Calculated properties

Li4RbCsI6 in C2/m, no. 12 was studied in MACE-MPA-0 (machine-learned potential) (remark: doubtful: the cell and its end members may not have kept one structure), where its energy of mixing from CsLi2I3 and RbLi2I3 in the Immm structure equals 1.101 meV/atom.